DFT results

| Compound | Space group | System | Theory | Remark | Result |
|---|---|---|---|---|---|
| (110) La5As4Bi surface | I4/mmm | film thickness 6.2 Å | HSE06 | - | electron affinity 3.57 eV |
| Cs3ReO4 | I-42m | Rb substituting for Cs (site 1 of 2), 1 in 12 | PET-OMat-S (machine-learned potential) | - | substitution energy 0.11 eV |
| ScNiAlN | P4/nmm | - | PET-OMat-S (machine-learned potential) | - | volume 13.0 Å³ per atom |
| HfAgGe2 | P4/nmm | - | PET-MAD-S 1.6 (machine-learned potential) | - | volume 17.6 Å³ per atom |
| SrSnO3 | Imma | substitutional Y on the Sr site (Y_{Sr}), 1/6 substitution | r2SCAN | - | lattice constant a 5.771 Å; lattice constant b 8.109 Å; lattice constant c 5.764 Å; mean distance from the doped site to its 5 nearest neighbours 2.328 Å; change in volume per atom 1.137 % |
| monoclinic wolframite-type CuWO4 | P2/c | (001) surface, 7.5 Å film | r2SCAN | not the ground state | electron affinity 7.16 eV |
| SrZn2Al2 | I4/mmm | - | TM | - | density of states within about 0.2 eV of the Fermi level 0.364 states/eV per atom |
| Sn2Se3 | R-3m | - | rVV10 | - | elastic constant C33 46.72 GPa; elastic constant C44 2.17 GPa; Poisson's ratio (Hill average) 0.418 |
| Mg2Ir5CuB2 | P4/mbm | Pt substituting for Ir (4-fold site), 1 in 20 | SevenNet-0 (machine-learned potential) | - | substitution energy -0.10 eV |
| Ca2AsI | R-3m | neutral Ca vacancy (V_{Ca}), periodic cell with 28 atoms | LDA | - | net spin moment of the cell 2 μB; largest spin moment on one atom 0.197 μB |
| Cu4Ge | I4/m | - | WC | - | volume 12.1 Å³ per atom |
| Sn3Ge3Si | P1 | neutral Ge-on-Sn antisite (site 1 of 6), 42-atom cell | LDA | doubtful | density of states within about 0.4 eV of the Fermi level 0.098 states/eV per atom |
| (110) NbNi2Al surface | P4/mmm | film thickness 9.8 Å | r2SCAN+rVV10 | - | work function 4.46 eV |
| K2OsBr6 | Fm-3m | - | PBEsol | - | density of states within about 0.4 eV of the Fermi level 0.452 states/eV per atom; spin polarisation near the Fermi level -67.41 %; largest spin moment on one atom 1.393 μB |
| Co4NiSi10 | I4/mmm | substitutional Mn on the Co site (Mn_{Co}) (site 1 of 2), with 12.5% manganese | v2-sregTM | - | density of states within about 0.4 eV of the Fermi level 0.333 states/eV per atom; spin polarisation near the Fermi level -13.10 % |
| (100) NbMoN surface | P4/nmm | film thickness 6.1 Å | r2SCAN | - | work function 3.63 eV |
| Pt3In | P63/mmc | - | r2SCAN | - | lattice constant a 5.703 Å; lattice constant c 4.617 Å |
| InAl3AsSb3 | Cm | (010) surface, 8.7 Å film | HSEsol | - | ionization potential 5.36 eV |
| Ca2Ni4Al3Ga | C222 | - | HSE06 | - | calculated band gap 0.00 eV |
| SrMoN3 | P1 | Ta substituting for Mo (site 1 of 2), 1 in 6 | optB88-vdW | - | net spin moment of the cell 1 μB; largest spin moment on one atom 0.241 μB |
| (001) LaBi2Sb2 surface | Cmcm | film thickness 7.1 Å | PBEsol | - | density of states within about 0.2 eV of the Fermi level 0.564 states/eV per atom |
| (100) LaGa3Al surface | I4mm | film thickness 6.7 Å | PET-OMAD-S (machine-learned potential) | - | surface energy 0.57 J/m² |
| (110) Pt3CuAl2 surface | P4/mmm | film thickness 4.0 Å | PBEsol | - | surface energy 1.81 J/m² |
| Cu2ZnGeTe4 | I-42m | substitutional Co on the Cu site (Co_{Cu}), 1/8 substitution | MS1 | doubtful: it includes the strain energy of another functional's geometry | substitution energy 0.32 eV |